First-principles data

Compound & System & Method & Remark & Result \\
\hline
α-quartz SiO2(0001) with 9.7 geminal silanols per nm² & etch step (*O)2SiCl2 + Cl2(g) → (*O)SiCl3 + *OCl (Cl2 breaking the Si-O back bond), 1.44 nm² cell & transition-state theory on RPBE//r2SCAN+rVV10 & r2SCAN+rVV10 missed its lab check on barriers; a lower path may exist & common logarithm of the rate in s⁻¹ per empty site for crossing the barrier from the gas at 1 Torr and 25 °C -49.2; common logarithm of the rate in s⁻¹ per empty site for crossing the barrier from the gas at 1 Torr and 250 °C -27.3; common logarithm of the rate in s⁻¹ per empty site for crossing the barrier from the gas at 1 Torr and 600 °C -15.6 \\
H/Si(111) at a coverage of one H on every top-layer Si atom & etch step (*Si)3Si• + CH2F2(g) → (*Si)3SiF + CH2F(g) (the dangling bond taking F from CH2F2), 1.15 nm² slab model & transition-state theory on HSE06-D3(BJ)//r2SCAN+rVV10 & this method missed its lab check on barriers; semilocal DFT tends to lower or remove radicals' barriers & common logarithm of the rate in s⁻¹ per empty site for crossing the barrier from the gas at 1 Torr and 25 °C -14.8; common logarithm of the rate in s⁻¹ per empty site for crossing the barrier from the gas at 1 Torr and 250 °C -7.0; common logarithm of the rate in s⁻¹ per empty site for crossing the barrier from the gas at 1 Torr and 600 °C -2.6; log10 of the rate constant in s⁻¹ for reaction from the adsorbed state at 25 °C -7.3; log10 of the rate constant in s⁻¹ for reaction from the adsorbed state at 250 °C 1.3 \\